Calculated properties

compound, symmetry, system, functional, remark, result
W, Im-3m, "ledge along [-111] on the (211)-oriented surface, unreconstructed, one layer high, from the vicinal (312) surface with terraces 6.7 Å wide", RPBE on rescaled PBEsol geometries, the same calculation in r2SCAN+rVV10 missed its lab check, step energy per repeat unit along the edge 152 meV; step energy per unit length 54.8 meV/Å
TiN, Fm-3m, "open step along [11-2] on the Ti-ended (111) surface, unreconstructed, one layer high, from the vicinal (7 11 9) surface with terraces 13.4 Å wide, lowest-energy edge termination in PBEsol at midway chemical potentials, whose least coordinated atom is Ti with 3 neighbours, with 1 more N atom per period than the crystal and its terraces would have", PBEsol, the same calculation in r2SCAN+rVV10 missed its lab check; the unreconstructed terrace may be unstable against steps, ledge energy per edge period with μ at the mean of its pure-element bounds -963 meV; step line energy at the midpoint of the chemical potential range bounded by the pure elements -186.7 meV/Å; step formation energy per period in the Ti-rich limit (μ_Ti of pure Ti) 981 meV; step formation energy per period in the N-rich limit (μ_N of pure N) -2906 meV
Co, Fm-3m, "densely packed step exposing a triangular microfacet (step B) on the (111) facet, unreconstructed, one layer high, from the vicinal (221) surface with terraces 7.1 Å wide", RPBE on rescaled PBEsol geometries, the same calculation in r2SCAN+rVV10 missed its lab check, step energy per repeat unit along the edge 375 meV; step energy per unit length 149.2 meV/Å
Ir, Fm-3m, "step along [1-12] on the (110) surface, unreconstructed, one layer high, from the vicinal (11 9 -1) surface with terraces 11.1 Å wide", RPBE on rescaled PBEsol geometries, the same calculation in r2SCAN+rVV10 missed its lab check; not converged with the slab's thickness or the k-mesh, step energy per repeat unit along the edge 186 meV; step energy per unit length 39.1 meV/Å